{"formula": "triclinic C₁₀H₁₀Cl₂ZnN₆O₂", "sg": "P-1, no. 2", "xc": "rVV10", "Hill shear modulus [GPa]": 9.73, "modulus of elasticity (Hill average) [GPa]": 25.64, "Poisson's ratio (Voigt–Reuss–Hill average)": 0.317}
{"formula": "tetragonal Ag₂InBS₄", "sg": "I-4, no. 82", "xc": "PET-OMAD-S (machine-learned potential)", "Hill shear modulus [GPa]": 20.68, "modulus of elasticity (Hill average) [GPa]": 56.88, "C11 [GPa]": 99.39, "C12 [GPa]": 66.76, "C13 [GPa]": 65.35, "C33 [GPa]": 92.81}
{"formula": "Mg4SSe3", "sg": "Pmm2", "xc": "PBEsol", "Hill shear modulus [GPa]": 15.75, "modulus of elasticity (Hill average) [GPa]": 42.75, "Poisson's ratio (Voigt–Reuss–Hill average)": 0.357, "aggregate compressional wave velocity VP [km/s]": 4.847, "polycrystalline transverse sound velocity [km/s]": 2.285}
{"formula": "orthorhombic BaCa₂Al", "sg": "Cmcm, no. 63", "case": "lattice fixed to that of BaCa₂Sn", "xc": "MACE-MPA-0 (machine-learned potential)", "remark": "doubtful: it relaxed to a cell whose proportions differ from the given one's by over 8%", "Hill shear modulus [GPa]": 7.74, "modulus of elasticity (Hill average) [GPa]": 19.94, "Poisson's ratio (Voigt–Reuss–Hill average)": 0.288, "aggregate compressional wave velocity VP [km/s]": 3.200, "polycrystalline transverse sound velocity [km/s]": 1.746, "θD from the mean sound velocity [K]": 169.6}
{"formula": "Rb2MgHgF6", "sg": "Fm-3m", "xc": "PET-MAD-S 1.6 (machine-learned potential)", "Hill shear modulus [GPa]": 23.76, "modulus of elasticity (Hill average) [GPa]": 63.67, "C11 [GPa]": 104.8, "C12 [GPa]": 47.05, "C44 [GPa]": 20.86, "Poisson's ratio (Voigt–Reuss–Hill average)": 0.340}
{"formula": "monoclinic CuAgBiO₃", "sg": "Pc, no. 7", "xc": "SevenNet-0+D3(BJ) (machine-learned potential)", "Hill shear modulus [GPa]": 16.56, "modulus of elasticity (Hill average) [GPa]": 46.51, "Poisson's ratio (Voigt–Reuss–Hill average)": 0.405, "aggregate compressional wave velocity VP [km/s]": 3.554, "polycrystalline transverse sound velocity [km/s]": 1.421, "θD from the mean sound velocity [K]": 196.7}
{"formula": "trigonal MnCo₃Ga₂", "sg": "P-3m1, no. 164", "xc": "MACE-MPA-0 (machine-learned potential)", "Hill shear modulus [GPa]": 88.78, "modulus of elasticity (Hill average) [GPa]": 227.4, "C11 [GPa]": 322.2, "C12 [GPa]": 113.5, "C13 [GPa]": 84.91, "C33 [GPa]": 344.4}
{"formula": "trigonal Mn₃Fe₂Pd", "sg": "P3m1, no. 156", "case": "lattice fixed to that of Mn₃Fe₂Ni", "xc": "PET-OMat-S (machine-learned potential)", "Hill shear modulus [GPa]": 113.7, "modulus of elasticity (Hill average) [GPa]": 289.3, "C11 [GPa]": 441.2, "C12 [GPa]": 158.1, "C13 [GPa]": 77.27, "C33 [GPa]": 412.2}
{"formula": "monoclinic Ga₇P₂As₃Sb₂", "sg": "Cm, no. 8", "xc": "PET-MAD-S 1.6+D3(BJ) (machine-learned potential)", "Hill shear modulus [GPa]": 40.47, "modulus of elasticity (Hill average) [GPa]": 100.4, "Poisson's ratio (Voigt–Reuss–Hill average)": 0.241, "calculated Vickers hardness (empirical relation) [GPa]": 6.111, "aggregate compressional wave velocity VP [km/s]": 4.776, "polycrystalline transverse sound velocity [km/s]": 2.791}
{"formula": "Ga2AlAs2Bi", "sg": "P3m1", "case": "on the lattice of Ga2AlAs2Sb", "xc": "GAM", "Hill shear modulus [GPa]": 27.75, "modulus of elasticity (Hill average) [GPa]": 70.99, "C11 [GPa]": 90.88, "C12 [GPa]": 37.54, "C13 [GPa]": 28.06, "C33 [GPa]": 113.8}
{"formula": "NbGa12", "sg": "Im-3", "xc": "PET-OMat-S (machine-learned potential)", "Hill shear modulus [GPa]": 16.39, "modulus of elasticity (Hill average) [GPa]": 45.26, "C11 [GPa]": 82.54, "C12 [GPa]": 53.77, "C44 [GPa]": 17.88, "Poisson's ratio (Voigt–Reuss–Hill average)": 0.381}
{"formula": "orthorhombic Pt₃CuNi₄", "sg": "Pmm2, no. 25", "xc": "MACE-MPA-0 (machine-learned potential)", "Hill shear modulus [GPa]": 74.71, "modulus of elasticity (Hill average) [GPa]": 200.4, "Poisson's ratio (Voigt–Reuss–Hill average)": 0.341, "aggregate compressional wave velocity VP [km/s]": 4.695, "polycrystalline transverse sound velocity [km/s]": 2.304, "θD from the mean sound velocity [K]": 327.4}